Crystal; Space group; System; Functional; Remark; Calculated band gap [eV]; expt.
RuIrCo; P3m1; -; BEEF-vdW; -; 0.00; -
LaCuS3; R-3c; -; HSE06; -; 0.00; -
Mg2AgGaTe3Se; Cc; -; HSE06; -; 1.20; -
NbMoTe4; Amm2; -0.8% uniaxial strain along [100]; vdW-DF-C09; -; 0.00; -
BaAg2SiTe3Se; Cmm2; -; WC; -; 0.00; -
ZrTiPd2Cu2Al2; P-4m2; +1.5% [001] uniaxial strain; HSE06; -; 0.00; -
HfIn2F8; C2/m; -; evGW0@r2SCAN; -; 6.63; -
In4GeP2Te; I-42m; -; HSE06; -; 0.58; -
Ge3C2; I-4m2; at p = 2 GPa; GFN1-xTB (tight binding); -; 0.00; -
K5PdAgO2; P4/mmm; +2% uniaxial strain along [001], other dimensions held; HSE06; -; 0.98; -
K4BeAsP; R3m; -; r2SCAN; -; 1.42; -
Sr4In3AuN4; I4mm; under biaxial strain of +1.5% in the (001) plane; r2SCAN; -; 0.00; -
Rb4NaH5; R-3m; -; HSE06; -; 3.90; -
Ti2AlN; P63/mmc; under biaxial strain of +0.75% in the (11-20) plane; PBEsol; -; 0.00; unstrained Ti2AlN (MAX phase, P63/mmc): band gap = 0 eV (a metal, no gap)
CuAg2PCl6; R3; -; HSE06+D3; -; 3.02; -
K2SiAsP; Ima2; -; HSE06; -; 1.84; -
β-GaSe; -; -0.5% [0001] uniaxial strain; rev-vdW-DF2; -; 0.67; unstrained GaSe (hexagonal, P63/mmc): band gap = 2.09 eV
Ti4GaC2Se; P-6m2; -; HSEsol; -; 0.00; -
MnRu5Co6; Cmmm; -; HSE06; -; 0.00; -
RhCu5; P-3m1; -; r2SCAN; -; 0.00; -
BaSr3O3; Ima2; -; HSE06; -; 0.73; -
CaSb2O4; I4/mmm; on the lattice of CaIn2O4; SCAN; -; 1.75; -
B1 YN; -; +2% [001] uniaxial strain; PBEsol; doubtful: the gap is so narrow that the bands may be crossed or inverted; 0.04; unstrained YN (Fm-3m): band gap = 1.5 eV
Li4CdN2; C2/m; -; PBE0-1/3; -; 2.72; -